First-principles data

* Co2IrZn [P4/mmm]: PBEsol magnetic moment per atom 0.92 μB per atom
* MgTaPt2 [#123]: PBEsol electronic density of states near the Fermi level (within about 0.2 eV) 0.382 states/eV per atom, average v_F 6.460 10⁵ m/s, Voigt–Reuss–Hill shear modulus 96.76 GPa, isotropic Young's modulus in the Voigt–Reuss–Hill (VRH) scheme 245.9 GPa, elastic tensor component C11 349.1 GPa, elastic tensor component C12 79.53 GPa
* MgCd3O4 [#215], -1.5% uniaxial deformation along [110]: r2SCAN lowest zone-centre optic mode frequency (negative when imaginary) 77.66 cm^-1
* SrTiNiAs2 [#119]: PET-OMat-S (machine-learned potential) V/N 20.5 Å³ per atom
* VW3N4 [#38], cell parameters taken from TaW3N4: r2SCAN electron-phonon coupling parameter 1.137, average distance an electron travels between collisions at room temperature 2.350 nm
* HfSc3Co2 [Fmm2]: optB88-vdW (remark: doubtful: it includes the strain energy of another functional's geometry) alloy formation enthalpy from the I4/mcm parent compounds Sc2Co and Hf2Co 16.65 meV atom⁻¹
* Mg2Ga2O5 [#160]: PBEsol+U m_e* 0.26 m0
* ZnCd3Te4 [R3m]: rev-vdW-DF2 formation enthalpy -0.49 eV atom⁻¹
* Rb2AcYTe3S [Pm]: PET-MAD-S 1.6 (machine-learned potential) Voigt–Reuss–Hill shear modulus 18.18 GPa, isotropic Young's modulus in the Voigt–Reuss–Hill (VRH) scheme 44.82 GPa, highest Gamma-point phonon wavenumber of the calculated cell 200.4 cm^-1, alloy formation enthalpy from the P2/m parent compounds Rb2AcYTe4 and Rb2AcYS4 36.46 meV atom⁻¹, Poisson's ratio (Hill) 0.232, longitudinal wave velocity of the polycrystalline aggregate 3.242 km/s
* SnHfSi2O8 [#12]: r2SCAN+rVV10 formation enthalpy -2.75 eV atom⁻¹
* W2O2I5Br3 [#1]: r2SCAN (remark: doubtful: it includes the strain energy of another functional's geometry) formation enthalpy -0.92 eV atom⁻¹
* Rh6ZnGaSn4 [#191]: optB86b-vdW (remark: doubtful: it includes the strain energy of another functional's geometry) formation enthalpy -0.34 eV atom⁻¹
* HgSnAs2 [I-42d]: r2SCAN a-axis length 6.148 angstrom, lattice constant c 12.08 angstrom, theoretical density 6.828 g/cm^3, average nearest-neighbor distance 2.640 angstrom, average distance between Hg and its 4 nearest neighbours 2.658 angstrom
* ZrCo2P2 [P-3m1], +1% uniaxial strain along [11-20]: PBEsol+DMFT largest persistent d-electron local moment in the paramagnet 0.137 Bohr magnetons, largest equal-time local magnetic moment of any d shell 1.385 Bohr magnetons, quasiparticle mass renormalisation 1.235
* Rb2BeO2 [#139], cell parameters taken from K2BeO2: PBEsol+D3(BJ) theoretical electronic band gap 2.94 eV
* KGaSnS4 [#82], (001) biaxial strain, ε_∥ = +1.5%, ε_⊥ = 0: PBEsol ε(0) 8.2